We ran r2SCAN on In6Al2P3As5 in R3m, #160 and found that its lattice parameter a is 4.185 Å, its lattice parameter c is 82.24 Å, its theoretical density is 4.834 g cm⁻³ and its mean NN distance is 2.530 Å. We ran r2SCAN on ScHf2VC4 in P2/m, #10 (-1.5% biaxial strain parallel to (010)) and found that its lattice parameter a is 5.409 Å, its lattice parameter b is 3.226 Å, its lattice parameter c is 5.465 Å, its theoretical density is 9.232 g cm⁻³, its mean NN distance is 2.192 Å and its smallest first-neighbour distance of carbon is 2.135 Å. When Nb2NiBi in P21/m (+0.5% biaxial strain in the (010) plane) is calculated with r2SCAN, the lattice parameter a is 6.072 Å, the lattice parameter b is 3.676 Å, the lattice parameter c is 6.873 Å, the theoretical density is 10.25 g cm⁻³, the mean NN distance is 2.605 Å and the smallest first-neighbour distance of nickel is 2.575 Å. When AlB2-type VB2 in P6/mmm, #191 (-2.4% biaxial strain parallel to (0001)) is calculated with r2SCAN, the lattice parameter a is 2.915 Å, the lattice parameter c is 3.054 Å, the theoretical density is 5.360 g cm⁻³, the mean NN distance is 1.880 Å, the smallest first-neighbour distance of boron is 1.683 Å and the maximum first-shell B–neighbour separation r_max is 1.683 Å. When unstrained VB2 (AlB2 type, P6/mmm) is measured, the density is 5.1 g/cm³ (X-ray density). When unstrained VB2 (hexagonal, P6/mmm) is measured, a = 3, c = 3.1 Å. When TiMo3N4 in P2/m, #10 (+1.5% biaxial strain parallel to (001)) is calculated with r2SCAN, the lattice parameter a is 5.007 Å, the lattice parameter b is 2.901 Å, the lattice parameter c is 5.579 Å, the theoretical density is 8.027 g cm⁻³, the mean NN distance is 2.162 Å and the smallest first-neighbour distance of titanium is 2.146 Å. When TiVN2 in C2/m, #12 (uniaxially strained by +1.5% along [001]) is calculated with r2SCAN, the lattice parameter a is 9.702 Å, the lattice parameter b is 2.938 Å, the lattice parameter c is 5.268 Å, the theoretical density is 5.709 g cm⁻³, the mean NN distance is 2.027 Å and the smallest first-neighbour distance of titanium is 2.025 Å. When U2O2Te in I4/mmm, #139 is calculated with PBEsol, the lattice parameter a is 3.878 Å, the lattice parameter c is 12.15 Å, the theoretical density is 11.55 g cm⁻³ and the mean NN distance is 2.493 Å. When it is measured, a = 3.964, c = 12.564 Å (tetragonal). We ran r2SCAN on Ge7Si2C3 in P3m1 and found that its lattice parameter a is 3.556 Å, its lattice parameter c is 18.00 Å, its theoretical density is 5.058 g cm⁻³ and its mean NN distance is 2.109 Å. When MgPd3Cu2 in P-3m1, #164 is calculated with r2SCAN, the lattice parameter a is 4.279 Å, the lattice parameter c is 5.248 Å, the theoretical density is 9.393 g cm⁻³, the mean NN distance is 2.594 Å, the smallest first-neighbour distance of copper is 2.580 Å and the maximum first-shell Cu–neighbour separation r_max is 2.668 Å. We ran HSE06 on RbAgSiCl6 in P312, #149 (at a pressure of 1 GPa) and found that its lattice parameter a is 6.658 Å, its lattice parameter c is 6.615 Å, its theoretical density is 2.838 g cm⁻³, its mean NN distance is 2.381 Å, its smallest first-neighbour distance of silicon is 2.210 Å and its maximum first-shell Si–neighbour separation r_max is 2.210 Å. When NiBi2O6 in Pnnm is calculated with r2SCAN, the lattice parameter a is 5.311 Å, the lattice parameter b is 5.553 Å, the lattice parameter c is 8.488 Å, the theoretical density is 7.598 g cm⁻³ and the mean NN distance is 1.948 Å. When FeNb2S6 in Cm, #8 (uniaxially strained by -0.8% along [010]) is calculated with HSE06+D3, the lattice parameter a is 5.547 Å, the lattice parameter b is 9.502 Å, the lattice parameter c is 6.422 Å, the theoretical density is 4.441 g cm⁻³, the mean NN distance is 2.323 Å and the smallest first-neighbour distance of iron is 2.295 Å.